{"compound": "Ag₃RbTe₂", "space_group": "P3̄m1, no. 164", "method": "LDA", "remark": "doubtful: it relaxed to a cell whose proportions differ from the given one's by over 8%", "elastic Debye temperature [K]": 151.8}